{"formula": "monoclinic HfO2", "sg": "P21/c", "case": "vacancy of O next to a vacancy of O, charge -1, spin 1/2, on the O site with 4 Hf at a mean 2.20 Å and the O site with 4 Hf at a mean 2.20 Å, about Ci symmetry, nucleus: Hf with 7 O at 2.04 to 2.24 Å, 4.05 Å from the atom with the most spin, mean of 2 alike", "xc": "PBEsol on HSE06 geometries", "remark": "hardly checked against measurements for such a metal; the orbital term is left out, and may be large; the isotropic part lacks core polarization", "Hf-177 isotropic HFCC [MHz]": 5.33, "¹⁷⁷Hf anisotropic hyperfine parameter b (A∥ = a + 2b) [MHz]": -0.10}